| Crystal | Symmetry | System | Theory | Remark | Defect formation energy [eV] |
|---|---|---|---|---|---|
| Ge3Si | P3 | neutral Si vacancy (site 3 of 3), 72-atom cell, Ge-rich | AM05 | doubtful: it includes the strain energy of another functional's geometry | 2.03 |
| Rb2AsOF5 | I4mm | neutral O vacancy, 36-site supercell, all Δμ = 0 relative to the elemental phases | DFT (r2SCAN) | - | 1.85 |